Calculations on Au4Cd2Sr [I4/mmm, tetragonal] with r²SCAN yield a bulk modulus B of 87 GPa.

Calculations on Rh3Zn2Sb [P-3m1] with r²SCAN yield a bulk modulus B of 187 GPa.

With r2SCAN+rVV10, we obtain for C2UZr [R-3m, rhombohedral] a bulk modulus B of 158 GPa.

Calculations on half-Heusler PtSnTi with r²SCAN yield a bulk modulus B of 151 GPa.

Calculations on Al8SbAs7 [F-43m] with r2SCAN+rVV10 yield a bulk modulus B of 74 GPa.

Calculations on Ca3La4O9 [Cc, monoclinic] with r²SCAN yield a bulk modulus B of 110 GPa.

With r²SCAN, we obtain for Pt5SiTl [P4/mmm, tetragonal] a bulk modulus B of 207 GPa.

With r²SCAN, we obtain for In2O5Sr2 [Pnma, orthorhombic] a bulk modulus B of 111 GPa.

Calculations on Cu9Se8 [R3m, rhombohedral] with r2SCAN+rVV10 yield a bulk modulus B of 81 GPa.

Calculations on Rh4ScSi2 [Pnma, orthorhombic] with r²SCAN yield a bulk modulus B of 217 GPa.

With r2SCAN+rVV10, we obtain for Ca2SSe [R-3m, rhombohedral] a bulk modulus B of 58 GPa.

With r²SCAN, we obtain for CaCu4Ga2 [P42/mnm, tetragonal] a bulk modulus B of 97 GPa.